Computed values

Ru₃MnTa₂ (P4/mmm, tetragonal)
functional: PET-OMat-S (machine-learned potential)
remark: without LO-TO splitting
ω_max(Γ): 241 cm-1

Y₂LaO₄ (Cmcm, orthorhombic)
functional: SevenNet-0 (machine-learned potential)
remark: without LO-TO splitting
ω_max(Γ): 382 cm-1

InZnY (P6₃/mmc, hexagonal)
functional: PET-MAD-S 1.6 (machine-learned potential)
remark: without LO-TO splitting
ω_max(Γ): 194 cm-1

La4GeAsSe2 (P2/m)
functional: PET-OMat-S (machine-learned potential)
remark: without LO-TO splitting
ω_max(Γ): 169 cm-1